compound, space group, system, functional, remark, result
W2MoO9, No. 65, +1.12% [010]/[100] shear strain, PET-OMAD-S (machine-learned potential), -, elastic strain energy 0.819 meV/atom; τ 1.544 GPa
MoIrGe2, P21, -0.8% biaxial strain in the (001) plane, PBEsol, -, average volume per atom 14.8 Å³ per atom
WMo2, No. 164, -1.2% axial strain in the [0001] direction, PET-OMAD-S (machine-learned potential), without LO-TO splitting, ω_max(Γ) 232 1/cm
Ba4AlSn3, Pmm2, -, PBE, -, longest Sn–neighbour distance in the first coordination sphere 2.985 angstrom